formula  symmetry  case  method  remark  result
Ta  Im-3m  single Ta self-diffusion hop by the vacancy mechanism, jump distance 2.86 Å, fractional displacement (0.5, 0.5, 0.5)  r2SCAN + a wind-force scattering model  this method missed its lab check; its sign is often wrong in transition metals  wind effective valence times resistivity, K, with the current parallel to the atomic jump (negative sign for a wind force along the electron flow) 100 uOhm cm
Rh  Fm-3m  exchange of a solute Sn atom with a neighboring Rh vacancy, jump distance 2.69 Å, fractional displacement (0, 0.5, 0.5)  PBEsol + a wind-force scattering model  the same calculation in r2SCAN missed its lab check; its sign is often wrong in transition metals  wind effective valence times resistivity, K, with the current parallel to the atomic jump (negative sign for a wind force along the electron flow) 67 uOhm cm
W  Im-3m  exchange of a solute Re atom with a neighboring W vacancy, jump distance 2.74 Å, fractional displacement (0.5, 0.5, 0.5)  RPBE + a wind-force scattering model  the same calculation in r2SCAN missed its lab check; the calculated sign isn't robust; its sign is often wrong in transition metals  wind effective valence times resistivity, K, with the current parallel to the atomic jump (negative sign for a wind force along the electron flow) -22 uOhm cm
Ti5Si3  P63/mcm  single Ti self-diffusion hop by the vacancy mechanism, Ti(6g) → equivalent site, jump length 3.22 Å, fractional displacement (-0.25, 0.25, 0)  PBEsol + a wind-force scattering model  the same calculation in r2SCAN missed its lab check; may be far off, as the crystal has few carriers; not relaxed in its magnetic state; its sign is often wrong in transition metals  wind effective valence times resistivity, K, with the current parallel to the atomic jump (negative sign for a wind force along the electron flow) 501 uOhm cm
LuSi  Cmcm  jump of one host Si atom into a neighboring Si vacancy, 4.13 Å jump with fractional vector -1, 0, 0  r2SCAN + a wind-force scattering model  this method missed its lab check; its sign is often wrong in transition metals  wind effective valence times resistivity, K, with the current parallel to the atomic jump (negative sign for a wind force along the electron flow) -229 uOhm cm
Ru  P63/mmc  jump of one solute Ag atom into a neighboring Ru vacancy, 2.64 Å jump with fractional vector 0.33, 0.67, 0.5  RPBE + a wind-force scattering model  the same calculation in r2SCAN missed its lab check; its sign is often wrong in transition metals  wind effective valence times resistivity, K, with the current parallel to the atomic jump (negative sign for a wind force along the electron flow) 25 uOhm cm
Al3V  I4/mmm  single Al self-diffusion hop by the vacancy mechanism, initial site Al 2b, final site Al 4d, hop distance 2.78 Å, jump vector [-0.5, 0, -0.25] in crystal coordinates, Strukturbericht D0_22  r2SCAN + a wind-force scattering model  this method missed its lab check; the scattering model may not suit this case; may be far off, as the crystal has few carriers; the calculated sign isn't robust; its sign is often wrong in transition metals  wind effective valence times resistivity, K, with the current parallel to the atomic jump (negative sign for a wind force along the electron flow) -36 uOhm cm; K (= ρ·Z_wind, j ∥ c, negative along the electron flow) -41 uOhm cm; electron-wind coefficient K, wind effective charge times resistivity, for current perpendicular to c (negative for a force along the electron flow) -29 uOhm cm
Ir  Fm-3m  exchange of a solute Nb atom with a neighboring Ir vacancy, jump distance 2.72 Å, fractional displacement (0, 0.5, 0.5)  PBEsol + a wind-force scattering model  the same calculation in r2SCAN missed its lab check; its sign is often wrong in transition metals  wind effective valence times resistivity, K, with the current parallel to the atomic jump (negative sign for a wind force along the electron flow) 134 uOhm cm
Re2Al  I4/mmm  single Re self-diffusion hop by the vacancy mechanism, jump distance 3.24 Å, fractional displacement (0, 0, 0.34)  RPBE + a wind-force scattering model  the same calculation in r2SCAN missed its lab check; its sign is often wrong in transition metals  wind effective valence times resistivity, K, with the current parallel to the atomic jump (negative sign for a wind force along the electron flow) -746 uOhm cm
Cu  Fm-3m  exchange of a solute Pd atom with a neighboring Cu vacancy, jump distance 2.53 Å, fractional displacement (0, 0.5, 0.5)  RPBE + a wind-force scattering model  the same calculation in r2SCAN missed its lab check  wind effective valence times resistivity, K, with the current parallel to the atomic jump (negative sign for a wind force along the electron flow) -119 uOhm cm
Ag  Fm-3m  exchange of a solute Fe atom with a neighboring Ag vacancy, jump distance 2.9 Å, fractional displacement (0, 0.5, 0.5)  r2SCAN + a wind-force scattering model  this method missed its lab check; rough, as its electronic state may switch along the path; the functionals differ widely  wind effective valence times resistivity, K, with the current parallel to the atomic jump (negative sign for a wind force along the electron flow) -177 uOhm cm
Al3Ni  Pnma  single Al self-diffusion hop by the vacancy mechanism, jump from Al Wyckoff position 8d to an equivalent position, length 2.73 Å, displacement [0.16, 0.11, 0.5] in units of the cell vectors  r2SCAN + a wind-force scattering model  this method missed its lab check; the calculated sign isn't robust; its sign is often wrong in transition metals  wind effective valence times resistivity, K, with the current parallel to the atomic jump (negative sign for a wind force along the electron flow) -18 uOhm cm; K (= ρ·Z_wind, j ∥ c, negative along the electron flow) 13 uOhm cm
Nb  Im-3m  exchange of a solute Ti atom with a neighboring Nb vacancy, jump distance 2.86 Å, fractional displacement (0.5, 0.5, 0.5)  RPBE + a wind-force scattering model  the same calculation in r2SCAN missed its lab check; its sign is often wrong in transition metals  wind effective valence times resistivity, K, with the current parallel to the atomic jump (negative sign for a wind force along the electron flow) 67 uOhm cm
Mo  Im-3m  exchange of a solute Ir atom with a neighboring Mo vacancy, jump distance 2.73 Å, fractional displacement (0.5, 0.5, 0.5)  LAK + a wind-force scattering model  the same calculation in r2SCAN missed its lab check; its sign is often wrong in transition metals  wind effective valence times resistivity, K, with the current parallel to the atomic jump (negative sign for a wind force along the electron flow) -237 uOhm cm
Cu3Al  Pmmn  single Cu self-diffusion hop by the vacancy mechanism, Cu(2b) → Cu(4e), jump distance 2.57 Å, fractional vector (0, -0.25, 0.5), cell setting with a < b  LAK + a wind-force scattering model  the same calculation in r2SCAN missed its lab check  wind effective valence times resistivity, K, with the current parallel to the atomic jump (negative sign for a wind force along the electron flow) -124 uOhm cm
LiAl  Fd-3m  single Li self-diffusion hop by the vacancy mechanism, jump distance 2.75 Å, fractional displacement (-0.25, 0.25, 0.25)  LAK + a wind-force scattering model  the same calculation in r2SCAN missed its lab check; may be far off, as the crystal has few carriers; the calculated sign isn't robust  wind effective valence times resistivity, K, with the current parallel to the atomic jump (negative sign for a wind force along the electron flow) -23 uOhm cm
HfSi  Pnma  jump of one host Si atom into a neighboring Si vacancy, 2.45 Å jump with fractional vector -0.09, 0.5, 0.28  PBEsol + a wind-force scattering model  the same calculation in r2SCAN missed its lab check; its sign is often wrong in transition metals  wind effective valence times resistivity, K, with the current parallel to the atomic jump (negative sign for a wind force along the electron flow) -88 uOhm cm
IrSi  Pnma  single Si self-diffusion hop by the vacancy mechanism, jump distance 2.71 Å, fractional displacement (-0.36, -0.5, -0.13)  RPBE + a wind-force scattering model  the same calculation in r2SCAN missed its lab check; the crystal distorts easily, so it may depend on the cell; may depend on the cell's size; its sign is often wrong in transition metals  wind effective valence times resistivity, K, with the current parallel to the atomic jump (negative sign for a wind force along the electron flow) 321 uOhm cm
Rh2Si  Pnma  single Rh self-diffusion hop by the vacancy mechanism, Rh(4c) → Rh(4c), d = 2.8 Å, jump vector (-0.18, -0.5, -0.23) in units of a, b, c, nearest neighbor Si at 2.47 Å from the initial site and 2.39 Å from the final site  r2SCAN + a wind-force scattering model  this method missed its lab check; its sign is often wrong in transition metals  wind effective valence times resistivity, K, with the current parallel to the atomic jump (negative sign for a wind force along the electron flow) -60 uOhm cm; wind effective valence–resistivity product K for current parallel to b (negative for momentum transfer that pushes the atom along the electron flow) -79 uOhm cm; K (= ρ·Z_wind, j ∥ c, negative along the electron flow) -102 uOhm cm
CuAl  C2/m  jump of one host Cu atom into a neighboring Cu vacancy, 2.54 Å jump with fractional vector 0.26, 0, 0.24, from the 2a Cu site to the 4i Cu site whose nearest neighbor is Al at 2.38 Å, cell with β = 125°  RPBE + a wind-force scattering model  the same calculation in r2SCAN missed its lab check  wind effective valence times resistivity, K, with the current parallel to the atomic jump (negative sign for a wind force along the electron flow) -88 uOhm cm
Al2Ti  Cmmm  single Al self-diffusion hop by the vacancy mechanism, 2.71 Å hop between equivalent Al 4j sites, jump vector (0.5, -0.15, 0) in fractional coordinates, a < b  r2SCAN + a wind-force scattering model  this method missed its lab check; the scattering model may not suit this case; its sign is often wrong in transition metals  wind effective valence times resistivity, K, with the current parallel to the atomic jump (negative sign for a wind force along the electron flow) 32 uOhm cm; wind effective valence times resistivity, K, for current flow parallel to a (negative sign for a wind force along the electron flow) 77 uOhm cm; wind effective valence–resistivity product K for current parallel to b (negative for momentum transfer that pushes the atom along the electron flow) -18 uOhm cm
HfSi2  Cmcm  single Si self-diffusion hop by the vacancy mechanism, Si(4c) → Si(4c) jump between equivalent sites, d = 2.58 Å, fractional displacement (-0.5, 0, -0.5), site with nearest neighbor Si at 2.58 Å  r2SCAN + a wind-force scattering model  this method missed its lab check; its sign is often wrong in transition metals  wind effective valence times resistivity, K, with the current parallel to the atomic jump (negative sign for a wind force along the electron flow) -147 uOhm cm; wind effective valence times resistivity, K, for current flow parallel to a (negative sign for a wind force along the electron flow) -147 uOhm cm; K (= ρ·Z_wind, j ∥ c, negative along the electron flow) -148 uOhm cm
Au  Fm-3m  exchange of a solute W atom with a neighboring Au vacancy, jump distance 2.92 Å, fractional displacement (0, 0.5, 0.5)  r2SCAN + a wind-force scattering model  this method missed its lab check; the functionals differ widely; not relaxed in its magnetic state; may depend on the cell's size  wind effective valence times resistivity, K, with the current parallel to the atomic jump (negative sign for a wind force along the electron flow) -522 uOhm cm
Mo5Si3  I4/mcm  single Mo self-diffusion hop by the vacancy mechanism, Mo(4b) → Mo(4b) jump between equivalent sites, d = 2.45 Å, fractional displacement (0, 0, -0.5)  LAK + a wind-force scattering model  the same calculation in r2SCAN missed its lab check; its sign is often wrong in transition metals  wind effective valence times resistivity, K, with the current parallel to the atomic jump (negative sign for a wind force along the electron flow) -176 uOhm cm